First-principles data

1. GeSi₂ in C2/m: HSEsol theoretical E_g^dir 1.168 eV